Simulation summary

With r2SCAN+rVV10, we obtain for the reaction Si-O + H2 → Si-H + H-O of one molecule with one Si-O bond in MgSiO$_3$ (amorphous) (average of 3 typical bonds) (remark: this method missed its lab check on reaction energies; a learned potential made the glass; the search is unsure in glasses with a metal) a ΔE$_{rxn}$ (vs. free molecule + empty glass, negative = favourable) of 1.73 eV.
Calculations on the reaction Ti-O + H2S → Ti-SH + H-O of one molecule with one Ti-O bond in TiO$_2$ (amorphous) (one bond selected for low TS and product energies, r = 2.08 Å, CN(attacked Ti) = 5 O, CN(leaving O) = 2 Ti, angle at the leaving atom 143°) with PBE0-D3(BJ) on r2SCAN+rVV10 geometries (remark: the same calculation in r2SCAN+rVV10 missed its lab check on reaction energies; a learned potential made the glass; other bonds change too; the search is unsure in glasses with a metal; the attacked bond doesn't fully break; includes a lasting rearrangement of the glass) yield a ΔE$_{rxn}$ (vs. free molecule + empty glass, negative = favourable) of -0.25 eV.
Calculations on the etch step (*Ge)(*Si)GeH2 + H(g) → (*Ge)GeH3 + *Si• (H• breaking the Ge-Si back bond, from the Ge side; once the site has reacted with 1 H2) on (2×1) Si$_{0.5}$Ge$_{0.5}$(100) with one hydrogen atom chemisorbed on each atom of the surface dimers (at a site with one Ge that starts bonded to H at 1.53, H at 1.54, Si at 2.39 and Ge at 2.43 Å, whose 2.39 Å bond breaks, 1.22 nm² cell) with RPBE//r2SCAN+rVV10 (remark: not checked against measurements; one random arrangement of the alloy) yield a reaction energy from separated reactants to product of -0.89 eV.
Calculations on the reaction Hf(NH3)I2* → Hf(NH2)I2* + H* on Hf/N-terminated HfN(100) with RPBE//rev-vdW-DF2 (remark: this method puts whole depositions too far uphill) yield a reaction energy for separately adsorbed reactants and products of -1.10 eV.
Calculations on the reaction GeH2(g) → GeH2* (addition to dangling bonds; the Ge atom bridges the two sites) at the two atoms of one dimer (bare Ge and bare Ge) on otherwise Cl-covered Ge(001)-2×1 (2.56 nm² cell) with r2SCAN+rVV10 (remark: not checked against measurements) yield a reaction energy relative to the separated reactants of -2.80 eV.
Calculations on the reaction Cu(Cp)* → Cu(cyclo[CCHCHCHCH])* + H* on Al/Cu-terminated η2-CuAl(001) (axes b < c < a) with optB88-vdW//rev-vdW-DF2 (remark: this method puts whole depositions too far uphill) yield a reaction energy for separately adsorbed reactants and products of 0.06 eV.
Calculations on the reaction Rh(hfac)(CO)* → Rh(hfac)* + CO* on Rh(100) (hfac: hexafluoroacetylacetonate) with r2SCAN+rVV10//rev-vdW-DF2 (remark: this method puts whole depositions too far uphill; a bond is so stretched that an adsorbate may be little more than its pieces) yield a reaction energy for separately adsorbed reactants and products of 0.27 eV.
With r2SCAN+rVV10//rev-vdW-DF2, we obtain for the reaction Zr(CH3CH(CH2)CH3)Cl3* → Zr(CH3C(CH2)CH3)Cl3* + H* on Al-terminated D023-ZrAl3(110) (remark: this method puts whole depositions too far uphill) a reaction energy for separately adsorbed reactants and products of 0.06 eV.